{"compound": "metallic silver", "space_group": "Fm-3m, no. 225", "system": "pair of substitutional In and Ni atoms on the Ag sublattice, supercell with 108 lattice sites", "method": "r2SCAN meta-GGA", "In–Ni interatomic distance (most energetically favourable geometry identified) [angstrom]": 2.76}